1. WCrFe (Imma): DFT (r2SCAN) elastic constant (C44) 138 GPa, elastic constant (C55) 120 GPa, elastic constant (C66) 87.4 GPa
2. C5H9N2NaO6 (P-1): r2SCAN+rVV10 elastic constant (C11) 43.0 GPa, elastic constant (C12) 15.7 GPa, elastic constant (C13) 22.5 GPa, elastic constant (C22) 24.0 GPa, elastic constant (C23) 14.8 GPa, elastic constant (C33) 44.9 GPa